ScVGe [I4/mmm] by DFT (PBEsol) -> density ρ 5.64 g/cm³, formation energy ΔEcp relative to the most competing phases 44 meV atom⁻¹, N(EF) 1.26 per eV per atom
MgBC [P6̄m2], no spin by r2SCAN meta-GGA -> average volume per atom 8.7 Å^3/atom
RaTiO₃ [R3m] by r2SCAN meta-GGA -> r2SCAN electronic dielectric constant 5.04
Hf2Ni3Cu4 [C2/m], (001) surface, no spin by r2SCAN meta-GGA -> WF 4.79 eV
Zr₃Co₈Al(011̄8) surface [R3m] by r2SCAN meta-GGA -> surface energy σ 2.38 J/m2
YAuO2 [R-3m] by r2SCAN meta-GGA -> average volume per atom 16.5 Å^3/atom
Gd₁₂Ta₃SbO₂₈ [C2/m] by r2SCAN meta-GGA (remark: the magnetic order is undecided) -> magnetization M 0.64 μ_B/atom
Bi₂₃AuTe₂₄Se₂₄(010) surface [Cm] by r²SCAN+rVV10 -> surface energy σ 0.46 J/m2
strontium gallium tantalate (Sr₂GaTaO₆) [I4/m] by r²SCAN+rVV10 -> formation energy from the elements -3.12 eV atom⁻¹
Fe₂Co₂Al₇ [C2/m] by r2SCAN meta-GGA -> spin polarization P of the electric current (P < 0 for minority spin) 95 %, smallest principal value of the plasma frequency tensor 3.25 eV, ħω_p (largest principal component) 3.59 eV, ρ × λ 27.9 10⁻¹⁶ Ω m², resistivity × electron MFP, best axis 25.0 10⁻¹⁶ Ω m², highest ρλ among the transport axes 31.4 10⁻¹⁶ Ω m²
TaGa₂(311) surface [Cmmm] by r2SCAN meta-GGA -> WF 4.54 eV
Y₂NiGaSi₅(001) surface [Amm2], no spin by r2SCAN meta-GGA -> surface energy σ 1.09 J/m2